First-principles data

* RuIr2Co2, (0001) film, about 10 Å thick (on the ordered crystal's own axes): DFT-HSE06 density of electronic states g(E) within roughly 0.2 eV on either side of the Fermi level 0.316 states/eV per atom, spin polarisation of the electronic states near the Fermi level -30.08 %, maximum local spin moment 2.322 μ_B
* F$_{6}$FrNb (space group R$\bar{3}$): DFT-r2SCAN stiffness matrix element C33 32.99 GPa, stiffness matrix element C44 1.75 GPa, Poisson's ratio from the Hill-averaged bulk and shear moduli 0.327, polycrystalline longitudinal sound velocity 2.171 km s⁻¹, polycrystalline transverse sound velocity 1.100 km s⁻¹, Debye characteristic temperature from elastic data 138.5 K
* Al$_{2}$LaPt$_{3}$ (space group Cmcm), (1 1 0) face, 6.3 Å thick layer: rev-vdW-DF2 work function φ 3.92 eV
* Sc2CrPt9 (space group P4/mmm), neutral B interstitial, 24-atom cell, from the pure elements: r²SCAN+rVV10 (remark: doubtful: it includes the strain energy of another functional's geometry) defect formation energy -0.54 eV
* Al$_{2}$As$_{5}$Ga$_{6}$P$_{3}$ (space group Pm), neutral Al-on-P antisite (site 1 of 3), supercell of 32 atoms: DFT-PBEsol (remark: doubtful) net spin magnetization integrated over the cell 0.151 μ_B, maximum local spin moment 0.023 μ_B
* BaBiHgRb (space group F$\bar{4}$3m): DFT-r2SCAN theoretical direct band gap 1.278 eV
* Cu$_{6}$Pd (space group R$\bar{3}$m), neutral Pd-on-Cu antisite (site 3 of 3), supercell of 28 atoms: HSEsol density of electronic states g(E) within roughly 0.4 eV on either side of the Fermi level 0.230 states/eV per atom
* Mg$_{2}$MnS$_{6}$Sc$_{2}$, (110) slab, about 10 Å thick, orientation given in the ordered crystal's axes, with tellurium in place of the outermost sulfur: DFT-HSE06 total magnetic moment per atom 0.45 μB per atom
* ISbTe (space group C2/m), neutral Te-on-Sb antisite, supercell of 36 atoms: DFT (LDA) (remark: doubtful) net spin magnetization integrated over the cell 0.249 μ_B, maximum local spin moment 0.048 μ_B
* Ag$_{3}$CsSe$_{2}$ (space group C2/m), (1 0 0) face, 15.2 Å thick layer: DFT (LDA) (remark: doubtful: it includes the strain energy of another functional's geometry) E$_{surf}$ 0.52 J m-2
* NbRh (space group Pmma), (100) surface, 20.4 Å film: DFT-PBEsol work function φ 4.34 eV
* Al$_{2}$Cs$_{2}$O$_{7}$Sb$_{2}$ (space group P$\bar{3}$m1), Ba substituting for Cs, substituted fraction x = 1/6: DFT (LDA) (remark: doubtful: it includes the strain energy of another functional's geometry) energy of substitution -0.62 eV
* BiTeU (space group P4/nmm), (1 0 0) face, 8.7 Å thick layer: DFT-PBEsol density of electronic states g(E) within roughly 0.2 eV on either side of the Fermi level 2.658 states/eV per atom, spin polarisation of the electronic states near the Fermi level 85.26 %, maximum local spin moment 2.399 μ_B
* Au$_{2}$InPd (space group I$\bar{4}$m2): PET-OMAD-S (machine-learned potential) average volume per atom 17.0 Å³ per atom
* BaCu$_{3}$Pd$_{2}$ (space group P6/mmm), Ag substituting for Pd, substituted fraction x = 1/12: r²SCAN+SOC density of electronic states g(E) within roughly 0.4 eV on either side of the Fermi level 0.282 states/eV per atom
* AuB$_{2}$Pt (space group F222): DFT-r2SCAN density of electronic states g(E) within roughly 0.4 eV on either side of the Fermi level 0.278 states/eV per atom